At the r2SCAN with semicore states level, an O atom (bonded to 3 Ga at 1.81 to 1.95 Å) in amorphous In-Ga oxide (In:Ga = 1:5) (defect-free, quenched sample 3) (remark: such values missed their lab check; a learned potential made the glass) shows a ¹⁷O quadrupolar coupling constant C_Q of 5.77 MHz.